Simulation summary

We ran rev-vdW-DF2 on the reaction Ru(Me-amd)2(CO)2* → Ru(Me-amd)2(CO)* + CO* on Ru(10-15) precovered with 10.6 B per nm² (1.69 nm² cell, Me-amd: N,N'-dimethylacetamidinate) (remark: this method missed its lab check on clean surfaces' barriers; the surface itself rearranges; a bond is so stretched that an adsorbate may be little more than its pieces; the barrier may be far too high, as the path may not begin at the reactant's lowest pose; the saddle has no imaginary mode on a rigid slab; the search may have missed a lower arrangement of the layer) and found that its transition-state energy relative to the adsorbed reactant is 0.34 eV.

We ran optB88-vdW//rev-vdW-DF2 on the surface reaction H₂O₂_ads → OOH_ads + H_ads on Ir(111) with 7.8 × 10¹⁴ cm⁻² of preadsorbed CO (slab area 1.03 × 10⁻¹⁴ cm² per cell) (remark: the same calculation in rev-vdW-DF2 missed its lab check on clean surfaces' barriers; the layer rearranges into a higher form than its reference, and a lower one may exist) and found that its transition-state energy relative to the adsorbed reactant is 0.62 eV.

When HCHO(a) → CH₂(a) + O(a) on the Mo(110) surface with a preadsorbed bromine density of 6.2 atoms/nm² (slab area 1.12 × 10⁻¹⁴ cm² per cell) is calculated with RPBE//rev-vdW-DF2, the transition-state energy relative to the adsorbed reactant is 0.40 eV, the E_a of the reverse step, with the products adsorbed apart as the reference is 2.21 eV and the transition-state energy relative to that on the clean surface, both referenced to the gas phase is 0.78 eV.

When RhCl(CO)₂(a) → Rh(CO)₂(a) + Cl(a) on the Rh(211) surface with a preadsorbed oxygen density of 7.5 atoms/nm² (slab area 1.07 × 10⁻¹⁴ cm² per cell) is calculated with rev-vdW-DF2 (remark: this method missed its lab check on clean surfaces' barriers; the layer rearranges into a higher form than its reference, and a lower one may exist; the barrier may be too high, as the path starts above the reactants' lowest state), the transition-state energy relative to the adsorbed reactant is 0.32 eV.